{"compound": "trigonal NaKRbCs3As2", "space_group": "#156", "method": "r²SCAN", "ΔE_f [eV atom⁻¹]": -0.4}
{"compound": "Mo2C", "space_group": "I4/mcm", "method": "PBEsol", "ΔE_f [eV atom⁻¹]": 0.1, "experiment": "Mo2C (hexagonal, P63/mmc): formation enthalpy -11 kcal/mol"}
{"compound": "orthorhombic PtCaSi", "space_group": "#62", "method": "HSE06", "remark": "doubtful: it includes the strain energy of another functional's geometry", "ΔE_f [eV atom⁻¹]": -1.0}
{"compound": "tetragonal ZnBaSe2", "space_group": "#84", "method": "PET-OMat-S (machine-learned potential)", "ΔE_f [eV atom⁻¹]": -1.3}
{"compound": "orthorhombic WMnAl2O8", "space_group": "#65", "method": "r²SCAN+rVV10", "ΔE_f [eV atom⁻¹]": -2.7}
{"compound": "orthorhombic Fe4ULiP4", "space_group": "#65", "method": "LDA", "remark": "doubtful: it includes the strain energy of another functional's geometry", "ΔE_f [eV atom⁻¹]": -0.9}
{"compound": "rhombohedral GaIn3AsSb3", "space_group": "#160", "method": "PBEsol", "ΔE_f [eV atom⁻¹]": -0.1}
{"compound": "tetragonal Mg6YLa", "space_group": "#123", "method": "HSE06", "ΔE_f [eV atom⁻¹]": -0.1}
{"compound": "monoclinic Nb2Ta2Se3S3", "space_group": "#6", "method": "PET-OMat-S (machine-learned potential)", "ΔE_f [eV atom⁻¹]": -0.9}
{"compound": "monoclinic Cd2BaCs2O4", "space_group": "#12", "method": "SCAN+rVV10", "remark": "doubtful: it includes the strain energy of another functional's geometry", "ΔE_f [eV atom⁻¹]": -1.7}
{"compound": "trigonal Co7Fe5", "space_group": "#156", "method": "PBEsol", "remark": "doubtful", "ΔE_f [eV atom⁻¹]": 0.1}
{"compound": "hexagonal RhV2C", "space_group": "#194", "method": "PBEsol", "ΔE_f [eV atom⁻¹]": -0.5}
{"compound": "orthorhombic Zn4AgCu3Li", "space_group": "#44", "method": "SevenNet-0 (machine-learned potential)", "ΔE_f [eV atom⁻¹]": -0.1}
{"compound": "orthorhombic Fe3C", "space_group": "#62", "method": "PBEsol", "ΔE_f [eV atom⁻¹]": 0.0, "experiment": "formation enthalpy 5.8 kcal/mol (α, 298 K)"}
{"compound": "trigonal Al6Ir2NbTa3", "space_group": "#156", "method": "BEEF-vdW", "ΔE_f [eV atom⁻¹]": -0.6}
{"compound": "monoclinic WTiO3", "space_group": "#12", "method": "SCAN+rVV10", "remark": "doubtful: it includes the strain energy of another functional's geometry", "ΔE_f [eV atom⁻¹]": -2.4}
{"compound": "trigonal SnAuAs", "space_group": "#156", "method": "optB88-vdW", "remark": "doubtful: it includes the strain energy of another functional's geometry", "ΔE_f [eV atom⁻¹]": 0.1}
{"compound": "tetragonal SnInZn2Ba", "space_group": "#129", "method": "r²SCAN+SOC", "ΔE_f [eV atom⁻¹]": -0.5}
{"compound": "tetragonal ZrTe", "space_group": "#129", "system": "2D sheet, 1 monolayer", "method": "vdW-DF3-opt2", "ΔE_f [eV atom⁻¹]": -0.8}
{"compound": "LaAuO", "space_group": "P4/nmm", "method": "MS-PBEl", "remark": "doubtful: it includes the strain energy of another functional's geometry", "ΔE_f [eV atom⁻¹]": -2.2}
{"compound": "monoclinic Mo2WSe3Te3", "space_group": "#8", "method": "MS0", "remark": "doubtful: it includes the strain energy of another functional's geometry", "ΔE_f [eV atom⁻¹]": -0.4}
{"compound": "rhombohedral K3Cs3As2", "space_group": "#166", "method": "SevenNet-l3i5 (machine-learned potential)", "ΔE_f [eV atom⁻¹]": -0.2}
{"compound": "Sc3Ru2Co", "space_group": "P4/mmm", "method": "r²SCAN+rVV10", "remark": "doubtful: it includes the strain energy of another functional's geometry", "ΔE_f [eV atom⁻¹]": -0.5}
{"compound": "rhombohedral NiSrH6", "space_group": "#166", "method": "r²SCAN", "ΔE_f [eV atom⁻¹]": -0.3}
{"compound": "triclinic Ir8Te5S7", "space_group": "#1", "method": "r²SCAN-L", "remark": "doubtful: it includes the strain energy of another functional's geometry", "ΔE_f [eV atom⁻¹]": -0.2}
{"compound": "cubic Ca3SbBr3", "space_group": "#221", "method": "r²SCAN", "ΔE_f [eV atom⁻¹]": -2.0}
{"compound": "monoclinic In2AlPdRhPtZr3", "space_group": "#6", "method": "LDA", "remark": "doubtful: it includes the strain energy of another functional's geometry", "ΔE_f [eV atom⁻¹]": -0.8}
{"compound": "Zn10STe9", "space_group": "Cm", "method": "PBEsol", "ΔE_f [eV atom⁻¹]": -0.4}
{"compound": "tetragonal IrFe2Zr3", "space_group": "#123", "method": "HSE06", "remark": "doubtful: it includes the strain energy of another functional's geometry", "ΔE_f [eV atom⁻¹]": -0.3}
{"compound": "CuI2Br", "space_group": "P21/m", "method": "TM", "ΔE_f [eV atom⁻¹]": -0.3}
{"compound": "monoclinic Pb7SnIr2", "space_group": "#8", "method": "PBEsol", "ΔE_f [eV atom⁻¹]": 0.0}
{"compound": "hexagonal CuHf6Te2", "space_group": "#189", "method": "PBEsol", "ΔE_f [eV atom⁻¹]": -0.4}